{"compound": "rhombohedral Ag2 Al7 La2 Sr1", "space_group": "R-3m, rhombohedral", "method": "DFT-r2SCAN", "shortest Ag–Al bond length [Å]": 2.72, "Al–Al nearest-neighbor distance [Å]": 2.79, "shortest Sr–Ag bond length [Å]": 3.31, "shortest La–Al bond length [Å]": 3.32}